First-principles data

| formula | symmetry | case | method | remark | ¹⁷⁷Hf Fermi contact hyperfine interaction [MHz] | dipolar ¹⁷⁷Hf hyperfine coupling constant T (A∥ = a_iso + 2T) [MHz] |
|---|---|---|---|---|---|---|
| orthorhombic HfO2 | Pca2_1, no. 29 | La_Hf defect, charge 0, spin 1/2, about C1 symmetry, nucleus: Hf with 7 O at 2.03 to 2.27 Å, 4.01 Å from the atom with the most spin | r²SCAN on HSE06 geometries | a lower, rearranged state exists; the electron may be partly the host's own; the isotropic part lacks core polarization | 10.0 | 5.01 |